Simulation summary

compound; space group; theory; bulk modulus K [GPa]
TiNb4In; Cmmm; r2SCAN meta-GGA; 146